[PET-OMat-S (machine-learned potential)] Mo4CoNi3Ge4 (space group No. 6): modulus of rigidity (Hill average) = 80.77 GPa, Young's modulus E in the Hill approximation = 214.2 GPa, frequency of the highest optical mode at Γ in the computed cell = 300.6 cm^-1, mixing enthalpy with respect to Pnma MoCoGe and Pnma MoNiGe = 1.325 meV atom⁻¹, ν_VRH = 0.326, polycrystalline longitudinal sound velocity = 5.814 km/s
[TM] Si4As3NO2 (space group P1) (remark: doubtful: it includes the strain energy of another functional's geometry): mixing enthalpy with respect to Cmc21 Si2N2O and Cmc21 Si2As2O = 100.7 meV atom⁻¹
[r2SCAN meta-GGA] YAg9Bi2 (space group C2/m), neutral Y-on-Ag antisite (site 1 of 3), 36-atom cell: average outward displacement of the defect's nearest neighbors = 0.138 angstrom, maximum atomic displacement in the host lattice = 0.166 angstrom
[r2SCAN+SOC] Ta4V2Si5 (space group No. 15), As substitutional on Si (next to 3 Si, 5 Ta and 2 V), 1 in every 20 substituted: average DOS within approximately ±0.4 eV of the Fermi level = 0.525 states/eV per atom